formula; space group; system; theory; surface energy [J/m^2]
Mg8Hg4Zn4TeS15; Cm; (311) surface; DFT-r2SCAN; 0.49
WCr2(111) surface; #227; non-spin-polarized; DFT-r2SCAN; 3.73
C54 TiGe2; Fddd; (001) surface; DFT (LDA); 1.88
ErBiO3; R3c; (01-12) surface; DFT-r2SCAN; 0.78
Lu2CoAl3(21-30) surface; #194; -; DFT-r2SCAN; 1.59
La3CuO(010) surface; #63; -; DFT-r2SCAN; 0.64
Y2Ti2Co15(01-15) surface; #166; -; DFT-r2SCAN; 2.25
L10 PtCd(101) surface; -; -; DFT-r2SCAN; 1.17